DFT results

crystal	space group	theory	remark	result
ScInTe3	R3m	G0W0 with the Wannier-Mott model (from r2SCAN)	with the binding by the Wannier-Mott model	energy of the lowest direct exciton by G0W0 and the Bethe-Salpeter equation 1.61 eV
β-dialuminium titanium pentaoxide	Cmcm	G0W0 with the Bethe-Salpeter equation (from r2SCAN)	-	energy of the lowest direct exciton by G0W0 and the Bethe-Salpeter equation 4.82 eV; calculated binding energy of the exciton that the optical gap counts 1.25 eV
Sr2AgTaO6	P21/m	G0W0 with the Wannier-Mott model (from r2SCAN)	with the binding by the Wannier-Mott model	energy of the lowest direct exciton by G0W0 and the Bethe-Salpeter equation 1.31 eV
cubic strontium tin oxide	-	G0W0 with the Bethe-Salpeter equation (from r2SCAN)	-	energy of the lowest direct exciton by G0W0 and the Bethe-Salpeter equation 4.43 eV
ordered Ga0.5Al0.5Sb	R3m	G0W0 with the Wannier-Mott model (from r2SCAN)	-	energy of the lowest direct exciton by G0W0 and the Bethe-Salpeter equation 1.09 eV
carlfriesite (CaTe3O8)	-	G0W0 with the Bethe-Salpeter equation (from r2SCAN)	-	energy of the lowest direct exciton by G0W0 and the Bethe-Salpeter equation 3.86 eV; calculated binding energy of the exciton that the optical gap counts 0.51 eV
pyrite-type MgSe2	-	G0W0 with the Bethe-Salpeter equation (from r2SCAN)	-	energy of the lowest direct exciton by G0W0 and the Bethe-Salpeter equation 3.14 eV; calculated binding energy of the exciton that the optical gap counts 0.30 eV
Al4CO4	Cmc21	G0W0 with the Bethe-Salpeter equation (from r2SCAN)	-	energy of the lowest direct exciton by G0W0 and the Bethe-Salpeter equation 5.84 eV; calculated binding energy of the exciton that the optical gap counts 0.58 eV